First-principles data

Ta3Pt4 (I4/mmm, #139), (110) facet, film 4.7 angstroms in thickness; PET-OMAD-S (machine-learned potential); surface energy 1.99 J/m2
Cu2HgGeS2Te2 (Fmm2, #42); MACE-MPA-0 (machine-learned potential) (remark: without LO-TO splitting); top optical phonon 274 cm-1
Mg2Rh3In (P4/mmm, #123), (110) facet, film 6.6 angstroms in thickness; SCAN+rVV10 (remark: doubtful: it includes the strain energy of another functional's geometry); surface energy 1.88 J/m2
Ba2YNbO6 (Fm-3m); MACE-MPA-0 (machine-learned potential); energy of formation -3.19 eV/atom
Al6As5Sb (R3), neutral Sb-on-As antisite (site 3 of 3), 48-atom cell, from the pure elements; DFT-r2SCAN; defect formation energy 0.96 eV
Ge2SeTe (R3m, #160), Bi on the Te site, sublattice concentration 1/7; DFT-HSE06; theoretical widest gap near the Fermi level 0.508 eV; theoretical gap between filled and empty levels 0.000 eV
K2HgTe2 (C2/m, #12), (010) facet, film 7.0 angstroms in thickness; r2SCAN+D3(BJ)-ATM; surface energy 0.19 J/m2
K2ZrTaO6 (Fm-3m, #225), neutral vacancy on the K sublattice, 30-atom host supercell, chemical potentials taken from the elemental phases; DFT-HSE06 (remark: doubtful: it includes the strain energy of another functional's geometry); defect formation energy 5.49 eV